Computed values

SiC [Pbca] / r²SCAN / net magnetic moment μ: 0.00 μB per atom
MgTe [R-3m] / r2SCAN+rVV10 / net magnetic moment μ: 0.00 μB per atom
YAlS3 [Pnma] / r²SCAN / net magnetic moment μ: 0.00 μB per atom
PbSn2Po3 [I4/mmm] / r2SCAN+rVV10 / net magnetic moment μ: 0.00 μB per atom
ordered CuBTe0.25Se1.75 [P1] / HSE / net magnetic moment μ: 0.00 μB per atom
ordered Ba0.5Ca0.5LaOF3 [Pmma] / r²SCAN / net magnetic moment μ: 0.00 μB per atom
CsKHfMoN4 [P213] / r²SCAN / net magnetic moment μ: 0.00 μB per atom
ordered MgHf1.5Ti0.5CoNi2Sb3 [P3m1] / r²SCAN / net magnetic moment μ: 0.00 μB per atom